Compound; System; Theory; Remark; Quadrupole coupling C_Q of ⁷¹Ga [MHz]
amorphous InGaZnO₄ quenched at 3 K/ps; "Ga atom (bonded to 4 O; 3.63 Å from the defect) at an O vacancy (charge 0; the missing O was bonded to 1 In and 2 Ga; nearest metals Ga at 1.7 Å, In at 1.9 Å, Ga at 2.4 Å, In at 3.3 Å and Ga at 3.4 Å)"; HSE06 on r2SCAN geometries; "such values missed their lab check; a learned potential made the glass"; 18.5